First-principles data

Crystal; Symmetry; Functional; Result
hexagonal Sc10Ga3As3; P-62m; r2SCAN meta-GGA; "average QTAIM atomic volume of Sc 13.4 Å3; average QTAIM atomic volume of Ga 30.9 Å3; average QTAIM atomic volume of As 30.4 Å3"
rhombohedral ordered BiSb0.5As0.5; R-3m; r2SCAN+rVV10; "average QTAIM atomic volume of Bi 28.1 Å3; average QTAIM atomic volume of Sb 32.5 Å3; average QTAIM atomic volume of As 27.2 Å3"